Computed values

compound & space group & case & method & remark & result \\
\hline
Ag2Al2TeS3 & C2 & Mg on Al's site & r2SCAN with HSE06 band edges & further charges may be stable & number of unpaired electrons (q = 0) 1; number of unpaired electrons (q = -1) 0.00 \\
Ba2Ge & Pnma & B on Ge's site & r2SCAN with HSE06 band edges & further charges may be stable & number of unpaired electrons (q = +2) 1 \\